Calculated properties

- Ba<sub>6</sub>Ca<sub>2</sub>HgSe<sub>3</sub>O<sub>18</sub> (space group Immm): HSE magnetization M 0.0 Bohr magnetons per atom
- Pb3O4 (space group P42/mbc): r²SCAN (remark: no self-trapped carrier was found) self-trapping energy of the hole polaron 0.00 eV
- LiNd3SiS7 (space group P63): r²SCAN high-frequency dielectric constant ε<sub>∞</sub> (r2SCAN) 6.37
- HAsO3 (space group C2/c): r2SCAN+D4 theoretical electronic band gap 3.8 eV
- Ca<sub>3</sub>MoO<sub>6</sub> (space group R-3): r2SCAN+U volume per atom 14 Å^3/atom
- Na<sub>2</sub>Ag<sub>3</sub>MgTe<sub>4</sub> (space group P-3m1), neutral Na vacancy, Na-rich regime: r²SCAN E<sub>f</sub> 2.5 eV
- (011)-oriented NiTe<sub>3</sub> surface (space group Pnnm), NM calculation: r2SCAN+rVV10 E<sub>surf</sub> 0.4 J/m^2
- (0001)-oriented NaMgPt<sub>6</sub>Ag<sub>2</sub>B<sub>2</sub> surface (space group P6/mmm), slab: large: r²SCAN r²SCAN adsorption energy of H -0.40 eV, r²SCAN adsorption energy of S -1.14 eV, difference in adsorption energies (H minus S) at the r²SCAN level 0.75 eV
- Sr<sub>4</sub>ThCO<sub>4</sub> (space group I4/mmm): r2SCAN+rVV10 theoretical electronic band gap 0.0 eV
- Sc<sub>2</sub>Ir<sub>2</sub>O<sub>7</sub> (space group Fd-3m): r²SCAN formation energy per atom -2.2 eV per atom
- Ga<sub>2</sub>Al<sub>2</sub>Ge<sub>4</sub>TeSe<sub>3</sub> (space group R3m): r²SCAN mass per unit volume 4.54 g/cm3, energy relative to the most stable decomposition products 26 meV per atom, atomisation energy per atom 3.66 eV per atom
- La<sub>3</sub>MoN<sub>5</sub> (space group I4/mcm), interstitial He: r²SCAN binding energy for single-He insertion -1.39 eV, relaxation volume of one He interstitial 34.3 Å3, change in total magnetic moment of the cell on adding one He atom 0.00 μ_B
- K<sub>8</sub>HO<sub>3</sub> (space group R-3m): r2SCAN+rVV10 theoretical electronic band gap 0.0 eV
- Ni<sub>6</sub>SnSb (space group Pmm2): r²SCAN mass per unit volume 9.82 g/cm3, energy relative to the most stable decomposition products 17 meV per atom, atomisation energy per atom 4.33 eV per atom, D(E<sub>F</sub>) 0.63 per eV per atom
- SrZn<sub>4</sub>Se<sub>5</sub> (space group P2<sub>1</sub>3): r2SCAN+rVV10 shear modulus 25 GPa, elastic modulus (E) 65 GPa
- RbSc15O4 (space group P-6m2): GGA-PBEsol bulk modulus B 73 GPa